## TaW3S5Te3 in Pm, no. 6
DFT-LDA results
remark: doubtful: it includes the strain energy of another functional's geometry
formation energy: -0.73 eV per atom

## C10H8FNO2S in P-1, no. 2
rVV10 results
formation energy: -0.22 eV per atom

## La2Pt4InSi3 in P-4m2, no. 115, -1% biaxial strain in the (001) plane
r2SCAN meta-GGA results
volume: 19.2 Å³ per atom

## C10H6I6N2O2 in P-1, no. 2
rVV10 results
density: 3.387 g/cm³
mean distance to the nearest neighbour: 1.420 Å
lattice constant a: 6.433 Å
lattice constant b: 6.608 Å
lattice constant c: 11.31 Å
mean distance from the I site to its first shell of neighbours: 2.212 Å

## AsP3 in R3m, -2.25% biaxial strain in the (0001) plane
DFT-LDA results
density of states within about 0.2 eV of the Fermi level: 0.141 states/eV per atom

## K2NaTa3O9 in P-3m1, no. 164
HSE06+BSE results
refractive index at 589 nm with excitons: 2.336

## Li5Ir6Al in Immm, no. 71
PET-OMat-S (machine-learned potential) results
remark: without LO-TO splitting
highest zone-center phonon: 530 cm⁻¹

## AlMo3 in Fm-3m, no. 225
PET-OMat-S (machine-learned potential) results
shear modulus (Hill average): 54.72 GPa
Young's modulus (Hill average): 151.2 GPa
elastic constant C11: 249.7 GPa
elastic constant C12: 195.3 GPa
elastic constant C44: 87.14 GPa
Poisson's ratio (Hill average): 0.382